Calculated properties

HSE06 on r²SCAN geometries gives an O atom (bonded to 2 In and 2 Ga; 3.76 Å from the defect) at interstitial H (charge +1; as a hydroxyl; nearest metals Ga at 2.4 Å, Ga at 2.6 Å, In at 2.7 Å, In at 2.8 Å and In at 2.8 Å) in amorphous InGaZnO4 (remark: such values missed their lab check; a learned potential made the glass) a quadrupole coupling C_Q of ¹⁷O of -2.66 MHz.
HSE06-D3(BJ)//r²SCAN+rVV10 gives bis(cyclopentadienyl)ruthenium adsorbed on a full inhibitor layer of (dimethylamino)trimethylsilane (bound by SiMe3(NMe2) + H* → SiC3H9* + C2H7N; 2.8 per nm²), less one molecule per cell, on amorphous SiO2 with 4.1 OH per 100 Å² of surface (surface cell area 1.45 nm²) (remark: not checked against measurements; one patch of a glass that a learned potential made; the slab has a lower form) a molecular adsorption energy (negative if bound) of -0.78 eV.